* Sc6HfZr [Pmm2]: r2SCAN meta-GGA cell volume per atom 24.1 Å³/atom
* Ni3Au2PdCo [Imm2]: EAM (force field) cell volume per atom 13.4 Å³/atom
* CdK2GeO4 [I-4]: r2SCAN+D3(BJ)-ATM cell volume per atom 16.3 Å³/atom
* Nb4Ta5Zr [P4/mmm]: DFT (PBEsol) cell volume per atom 18.1 Å³/atom